Crystal; Symmetry; Case; Theory; Result
GeSi2C2Sn; Cm; -; r2SCAN meta-GGA; separation of the closest pair of atoms 1.890 Å
ScAl5N6(010) surface; C2/m; film 13.2 angstroms in thickness; r2SCAN meta-GGA; E_vac − E_CBM 3.5 eV
CsCl-type LaZn; Pm-3m; -; DFT (PBEsol); density of electronic states g(E) within roughly 0.4 eV on either side of the Fermi level 0.925 states/eV per atom
HfZrCo2Ni2Si4; C2/m; -; SevenNet-l3i5 (machine-learned potential); mean atomic volume 14 Å3/atom